Simulation summary

Formula, System, Theory, Remark, Result
RP Ba3Ti2O7, "I4/mmm film, (001) orientation, biaxial strain of -2%, a ≤ b along the ideal Ruddlesden-Popper axes", PBEsol on r2SCAN+rVV10 geometries, not checked against measurements, site-averaged aa component of the Ba Born effective charge tensor 2.76 e; mean barium dynamical effective charge along the b axis 2.76 e; mean barium Born dynamical charge along c 2.82 e; site-averaged aa component of the Ti Born effective charge tensor 7.12 e; mean titanium dynamical effective charge along the b axis 7.12 e; mean titanium Born dynamical charge along c 5.46 e
electron ionization of gaseous Co(CO)2(NO)(N2) with neutral loss of Co(CO)2(N2) to leave NO⁺ and 2 free electrons, -, PBE0-D3(BJ)//ωB97X-D3(BJ), not checked against measurements, reaction threshold energy from thermochemistry at 0 K 11.37 eV
H-covered Si(001)-2×1, "reaction H* + H* → H2(g) (recombinative desorption; both atoms leave one Ge atom) with both atoms from the first of two neighbouring top atoms that aren't dimerised (GeH-H and GeH-H), 2.36 nm² cell", ωB97M-V//r2SCAN+rVV10 with a CCSD(T) cluster correction, not checked against measurements; includes a rearrangement after desorption, desorption energy of the gas-phase product -0.17 eV
"F2 on the clean, siloxane-closed (0001) surface of α-quartz SiO2", 0.70 intact molecules per nm², r2SCAN+rVV10, -, "deformation energy of the substrate 0.00 eV; adsorbate deformation energy 0.00 eV; interaction energy between the deformed adsorbate and the deformed surface -0.13 eV; E_ads,nl (nonlocal dispersion part of the adsorption energy) -0.08 eV; change in vibrational zero-point energy (ZPE) due to adsorption 0.02 eV; highest harmonic wavenumber of the adsorbate 1035 cm^-1"